Simulation summary

VWB4 (Pmmm) by rev-vdW-DF2 (remark: doubtful: it includes the strain energy of another functional's geometry) → ΔE_mix vs. P6/mmm VB₂ and P6/mmm WB₂ -6.664 meV atom⁻¹
VW₃B₈ (P6/mmm) by RPA@r2SCAN → ΔE_mix vs. P6/mmm VB₂ and P6/mmm WB₂ 5.711 meV atom⁻¹